Computed values

G0W0@ωB97X-D3(BJ)//ωB97X-D3(BJ) run on gaseous CoF2(OH), name: difluoro(hydroxo)cobalt (remark: not checked against measurements) finished: electron binding energy of occupied level 19, numbered downward from the highest with degenerate levels taken together = 19.3 eV, electron binding energy of occupied level 20, numbered downward from the highest with degenerate levels taken together = 31.2 eV, electron binding energy of occupied level 21, numbered downward from the highest with degenerate levels taken together = 32.1 eV, electron binding energy of occupied level 22, numbered downward from the highest with degenerate levels taken together = 35.5 eV, electron binding energy of occupied level 23, numbered downward from the highest with degenerate levels taken together = 36.3 eV
G0W0@ωB97X-D3(BJ)//ωB97X-D3(BJ) run on gaseous Ru(acac)(CO), name: (acetylacetonato)(carbonyl)ruthenium (remark: not checked against measurements) finished: electron binding energy of occupied level 19, numbered downward from the highest with degenerate levels taken together = 17.6 eV, electron binding energy of occupied level 20, numbered downward from the highest with degenerate levels taken together = 18.2 eV, electron binding energy of occupied level 21, numbered downward from the highest with degenerate levels taken together = 19.4 eV, electron binding energy of occupied level 22, numbered downward from the highest with degenerate levels taken together = 22.7 eV, electron binding energy of occupied level 23, numbered downward from the highest with degenerate levels taken together = 24.0 eV, electron binding energy of occupied level 24, numbered downward from the highest with degenerate levels taken together = 24.7 eV
G0W0@ωB97X-D3(BJ)//ωB97X-D3(BJ) run on gaseous Ni(OAc)2, name: bis(acetato)nickel (remark: not checked against measurements; a ground state's spin is unsure) finished: electron binding energy of occupied level 19, numbered downward from the highest with degenerate levels taken together = 14.6 eV, electron binding energy of occupied level 20, numbered downward from the highest with degenerate levels taken together = 14.6 eV, electron binding energy of occupied level 21, numbered downward from the highest with degenerate levels taken together = 14.6 eV, electron binding energy of occupied level 22, numbered downward from the highest with degenerate levels taken together = 16.2 eV, electron binding energy of occupied level 23, numbered downward from the highest with degenerate levels taken together = 16.4 eV, electron binding energy of occupied level 24, numbered downward from the highest with degenerate levels taken together = 16.5 eV
G0W0@ωB97X-D3(BJ)//ωB97X-D3(BJ) run on gaseous GaCl(NEtMe), name: chloro(ethylmethylamido)gallium (remark: not checked against measurements) finished: electron binding energy of occupied level 19, numbered downward from the highest with degenerate levels taken together = 24.4 eV, electron binding energy of occupied level 20, numbered downward from the highest with degenerate levels taken together = 26.4 eV, electron binding energy of occupied level 21, numbered downward from the highest with degenerate levels taken together = 26.5 eV, electron binding energy of occupied level 22, numbered downward from the highest with degenerate levels taken together = 27.8 eV
G0W0@ωB97X-D3(BJ)//ωB97X-D3(BJ) run on gaseous Cu(NH2)(acac), name: (acetylacetonato)(amido)copper (remark: not checked against measurements) finished: electron binding energy of occupied level 19, numbered downward from the highest with degenerate levels taken together = 13.2 eV, electron binding energy of occupied level 20, numbered downward from the highest with degenerate levels taken together = 13.5 eV, electron binding energy of occupied level 21, numbered downward from the highest with degenerate levels taken together = 13.7 eV, electron binding energy of occupied level 22, numbered downward from the highest with degenerate levels taken together = 14.0 eV, electron binding energy of occupied level 23, numbered downward from the highest with degenerate levels taken together = 14.1 eV, electron binding energy of occupied level 24, numbered downward from the highest with degenerate levels taken together = 14.2 eV
G0W0@ωB97X-D3(BJ)//ωB97X-D3(BJ) run on gaseous RuCl(NH2), name: amidochlororuthenium (remark: not checked against measurements) finished: electron binding energy of occupied level 19, numbered downward from the highest with degenerate levels taken together = 25.9 eV, electron binding energy of occupied level 20, numbered downward from the highest with degenerate levels taken together = 26.6 eV
G0W0@ωB97X-D3(BJ)//ωB97X-D3(BJ) run on gaseous Co(MeCp)(CO)2, name: dicarbonyl(methylcyclopentadienyl)cobalt (remark: not checked against measurements) finished: electron binding energy of occupied level 19, numbered downward from the highest with degenerate levels taken together = 18.8 eV, electron binding energy of occupied level 20, numbered downward from the highest with degenerate levels taken together = 21.7 eV, electron binding energy of occupied level 21, numbered downward from the highest with degenerate levels taken together = 22.9 eV, electron binding energy of occupied level 22, numbered downward from the highest with degenerate levels taken together = 24.2 eV, electron binding energy of occupied level 23, numbered downward from the highest with degenerate levels taken together = 27.4 eV, electron binding energy of occupied level 24, numbered downward from the highest with degenerate levels taken together = 34.3 eV
G0W0@ωB97X-D3(BJ)//ωB97X-D3(BJ) run on gaseous Nb(NMe2)5, name: pentakis(dimethylamido)niobium (remark: not checked against measurements) finished: electron binding energy of occupied level 19, numbered downward from the highest with degenerate levels taken together = 19.4 eV, electron binding energy of occupied level 20, numbered downward from the highest with degenerate levels taken together = 19.7 eV, electron binding energy of occupied level 21, numbered downward from the highest with degenerate levels taken together = 22.3 eV, electron binding energy of occupied level 22, numbered downward from the highest with degenerate levels taken together = 22.6 eV, electron binding energy of occupied level 23, numbered downward from the highest with degenerate levels taken together = 26.6 eV, electron binding energy of occupied level 24, numbered downward from the highest with degenerate levels taken together = 27.0 eV
G0W0@ωB97X-D3(BJ)//ωB97X-D3(BJ) run on gaseous CFCl2, name: dichlorofluoromethyl radical (remark: not checked against measurements) finished: electron binding energy of occupied level 19, numbered downward from the highest with degenerate levels taken together = 39.4 eV
G0W0@ωB97X-D3(BJ)//ωB97X-D3(BJ) run on gaseous GaCl2(NMe3), name: dichloro(trimethylamine)gallium (remark: not checked against measurements) finished: electron binding energy of occupied level 19, numbered downward from the highest with degenerate levels taken together = 23.9 eV, electron binding energy of occupied level 20, numbered downward from the highest with degenerate levels taken together = 23.9 eV, electron binding energy of occupied level 21, numbered downward from the highest with degenerate levels taken together = 24.0 eV, electron binding energy of occupied level 22, numbered downward from the highest with degenerate levels taken together = 24.0 eV, electron binding energy of occupied level 23, numbered downward from the highest with degenerate levels taken together = 24.2 eV, electron binding energy of occupied level 24, numbered downward from the highest with degenerate levels taken together = 26.2 eV
G0W0@ωB97X-D3(BJ)//ωB97X-D3(BJ) run on gaseous IrF3(OH), name: trifluoro(hydroxo)iridium (remark: not checked against measurements) finished: electron binding energy of occupied level 19, numbered downward from the highest with degenerate levels taken together = 18.4 eV, electron binding energy of occupied level 20, numbered downward from the highest with degenerate levels taken together = 18.9 eV, electron binding energy of occupied level 21, numbered downward from the highest with degenerate levels taken together = 19.2 eV, electron binding energy of occupied level 22, numbered downward from the highest with degenerate levels taken together = 19.8 eV, electron binding energy of occupied level 23, numbered downward from the highest with degenerate levels taken together = 32.0 eV, electron binding energy of occupied level 24, numbered downward from the highest with degenerate levels taken together = 32.7 eV
G0W0@ωB97X-D3(BJ)//ωB97X-D3(BJ) run on gaseous ZrCl3(NC4H8), name: trichloro(pyrrolidino)zirconium (remark: not checked against measurements) finished: electron binding energy of occupied level 19, numbered downward from the highest with degenerate levels taken together = 24.2 eV, electron binding energy of occupied level 20, numbered downward from the highest with degenerate levels taken together = 28.4 eV, electron binding energy of occupied level 21, numbered downward from the highest with degenerate levels taken together = 38.0 eV
G0W0@ωB97X-D3(BJ)//ωB97X-D3(BJ) run on gaseous MoCp(allyl), name: (allyl)(cyclopentadienyl)molybdenum (remark: not checked against measurements; a ground state's spin is unsure) finished: electron binding energy of occupied level 19, numbered downward from the highest with degenerate levels taken together = 24.1 eV, electron binding energy of occupied level 20, numbered downward from the highest with degenerate levels taken together = 27.0 eV
G0W0@ωB97X-D3(BJ)//ωB97X-D3(BJ) run on gaseous TaF5(NMe3), name: pentafluoro(trimethylamine)tantalum (remark: not checked against measurements) finished: electron binding energy of occupied level 19, numbered downward from the highest with degenerate levels taken together = 18.0 eV, electron binding energy of occupied level 20, numbered downward from the highest with degenerate levels taken together = 21.2 eV, electron binding energy of occupied level 21, numbered downward from the highest with degenerate levels taken together = 24.1 eV, electron binding energy of occupied level 22, numbered downward from the highest with degenerate levels taken together = 30.1 eV, electron binding energy of occupied level 23, numbered downward from the highest with degenerate levels taken together = 35.5 eV, electron binding energy of occupied level 24, numbered downward from the highest with degenerate levels taken together = 36.3 eV
G0W0@ωB97X-D3(BJ)//ωB97X-D3(BJ) run on gaseous MoO2Cl2(py), name: dichlorodioxo(pyridine)molybdenum (remark: not checked against measurements) finished: electron binding energy of occupied level 19, numbered downward from the highest with degenerate levels taken together = 17.2 eV, electron binding energy of occupied level 20, numbered downward from the highest with degenerate levels taken together = 17.4 eV, electron binding energy of occupied level 21, numbered downward from the highest with degenerate levels taken together = 18.9 eV, electron binding energy of occupied level 22, numbered downward from the highest with degenerate levels taken together = 21.7 eV, electron binding energy of occupied level 23, numbered downward from the highest with degenerate levels taken together = 24.2 eV, electron binding energy of occupied level 24, numbered downward from the highest with degenerate levels taken together = 25.4 eV
G0W0@ωB97X-D3(BJ)//ωB97X-D3(BJ) run on gaseous IrCp(PH3), name: (cyclopentadienyl)(phosphine)iridium (remark: not checked against measurements) finished: electron binding energy of occupied level 19, numbered downward from the highest with degenerate levels taken together = 17.6 eV, electron binding energy of occupied level 20, numbered downward from the highest with degenerate levels taken together = 18.0 eV, electron binding energy of occupied level 21, numbered downward from the highest with degenerate levels taken together = 21.2 eV, electron binding energy of occupied level 22, numbered downward from the highest with degenerate levels taken together = 22.5 eV, electron binding energy of occupied level 23, numbered downward from the highest with degenerate levels taken together = 27.0 eV
G0W0@ωB97X-D3(BJ)//ωB97X-D3(BJ) run on gaseous FeCpH(CO)2, name: dicarbonyl(cyclopentadienyl)hydridoiron (remark: not checked against measurements) finished: electron binding energy of occupied level 19, numbered downward from the highest with degenerate levels taken together = 34.3 eV